1. (001) orthorhombic Ca₃CuN₃Ni₂ surface (Cccm): DFT-PBEsol vacuum work function 1.93 eV
2. rhombohedral Cr₂O₃ (R-3c): DFT-HSE06 calculated band-gap energy 4.55 eV [experiment: band gap 3.5 eV (eskolaite)]
3. tetragonal Mn₂SiTi (P4/mmm): OFR2 ΔH_f -0.49 eV atom⁻¹
4. orthorhombic In₂N₃Y (Cmc2₁): r²SCAN+rVV10 crystallographic density D_x 6.15 g cm⁻³, decomposition energy (negative if stable) 94 meV/atom, E_coh 4.69 eV atom⁻¹